Computed values

Crystal	Symmetry	Case	Theory	Result
TiRu2Ni2Al3	Amm2, No. 38	-	r2SCAN	near-Fermi-level density of states (DOS, window half-width ≈ 0.4 eV) 0.434 states/eV per atom
La2Au3AgAl4	P-4m2, No. 115	neutral vacant Al site (Va(Al)) (site 1 of 3), 30-atom supercell	r2SCAN	near-Fermi-level density of states (DOS, window half-width ≈ 0.4 eV) 0.550 states/eV per atom
VW2Si6	C222, No. 21	neutral interstitial C atom (C(i)), 36-atom supercell	HSE06	near-Fermi-level density of states (DOS, window half-width ≈ 0.4 eV) 0.184 states/eV per atom
Zr2TiN2	C2/m, No. 12	neutral vacant N site (Va(N)) (next to 2 Ti and 4 Zr), 30-atom supercell	optPBE-vdW	near-Fermi-level density of states (DOS, window half-width ≈ 0.4 eV) 0.511 states/eV per atom
C15 GdIr2	-	Zr at the Gd position (Zr(Gd)), 1-in-8 replacement	HSE06	near-Fermi-level density of states (DOS, window half-width ≈ 0.4 eV) 0.525 states/eV per atom; spin polarisation of the electronic states near the Fermi level 8.41 %; net spin magnetization integrated over the cell 49.6 μ_B; largest local magnetic moment (spin contribution) 7.161 μ_B
W3VS7Te	P1, No. 1	Ta at the W position (Ta(W)) (next to 6 S), 1-in-6 replacement	HSEsol	near-Fermi-level density of states (DOS, window half-width ≈ 0.4 eV) 0.258 states/eV per atom
Pd4AuAl	C2/m, No. 12	-	r2SCAN	near-Fermi-level density of states (DOS, window half-width ≈ 0.4 eV) 0.499 states/eV per atom
MnAl	Pm-3m, No. 221	As at the Al position (As(Al)), 1-in-16 replacement	PBEsol	near-Fermi-level density of states (DOS, window half-width ≈ 0.4 eV) 0.969 states/eV per atom; spin polarisation of the electronic states near the Fermi level -76.46 %; largest local magnetic moment (spin contribution) 1.706 μ_B
WMoPt2	P4/mmm, No. 123	Au at the Pt position (Au(Pt)), 1-in-16 replacement	HSE06	near-Fermi-level density of states (DOS, window half-width ≈ 0.4 eV) 0.528 states/eV per atom
Si3C	P-3m1	neutral C-on-Si antisite (next to 3 C), 32-atom cell	PBEsol	near-Fermi-level density of states (DOS, window half-width ≈ 0.4 eV) 0.217 states/eV per atom
La4BiAs2Se	P2/m, No. 10	Mn at the Bi position (Mn(Bi)), 1-in-4 replacement	HSE06	near-Fermi-level density of states (DOS, window half-width ≈ 0.4 eV) 0.305 states/eV per atom; spin polarisation of the electronic states near the Fermi level -11.78 %; net spin magnetization integrated over the cell 6.032 μ_B; largest local magnetic moment (spin contribution) 5.188 μ_B
PdNi3Se6	R3, No. 146	neutral Pd-on-Ni antisite defect (Pd(Ni)) (site 3 of 3), 30-atom supercell	PBEsol	near-Fermi-level density of states (DOS, window half-width ≈ 0.4 eV) 0.558 states/eV per atom